Calculated properties

| compound | case | functional | remark | result |
|---|---|---|---|---|
| hydroxylated monoclinic ZrO2(-111), with 4.5 bridging OH per nm² | reaction [C2H3O2]* + Hf(NMe2)4 → NMe2* + [C2H3O2]Hf(NMe2)3* (Hf(NMe2)4 = tetrakis(dimethylamido)hafnium) at a full inhibitor layer of acetic acid (bound by AcOH + OH* → C2H3O2* + H2O; 4.5 per nm²), less one molecule per cell,, 1.33 nm² cell | optB88-vdW//r2SCAN+rVV10 | not checked against measurements; in the adsorbed product the ligand only bridges to the surface | reaction energy (from the separated reactants to the adsorbed products) -0.67 eV |
| MoO2(CH3)I* fragmentation step giving MoO2I* + CH3* on an Mo(321) slab | - | harmonic transition-state theory on r2SCAN+rVV10//rev-vdW-DF2 | the same calculation in rev-vdW-DF2 missed its lab check on barriers; only an estimate, as no saddle converged | log10 of the forward rate constant in s⁻¹ (200 °C) 7.8; log10 of the forward rate constant in s⁻¹ (300 °C) 8.9; log10 of the forward rate constant in s⁻¹ (400 °C) 9.6; log10 of the backward rate constant in s⁻¹ (300 °C, per site at unit coverages) 5.1 |
| bare CoSi2(111) slab whose topmost trilayer is Si–Co–Si | Si atom (bonded to 3 H and N) of intact adsorbed SiH3(NEt2), coverage = 0.91/nm2 | PBEsol ΔSCF on r2SCAN+rVV10 geometries | its lab check passed, but had no case like this; at best metastable, as a reacted form is lower | core-level Si 2p3/2 binding energy (from the Fermi level, calibrated to one measured line) 101.10 eV; core-level Si 2p3/2 binding-energy shift (relative to the substrate's own line) 1.53 eV |
| amorphous hydrogenated silicon carbonitride (a-SiCN:H) containing 39 at.% hydrogen (Si36N22C28H54 model) | one Xe atom, at the transition state in the bottleneck of one simulation cell, centered 2.03 Å from the nearest atom of the unperturbed glass, shortest contact Xe···H 2.32 Å | r2SCAN+rVV10 | the glass is a bond-switching model | harmonic wavenumber of the guest with the glass held still (highest mode) 130 cm-1; harmonic wavenumber of the guest with the glass held still (2nd highest mode) 90 cm-1 |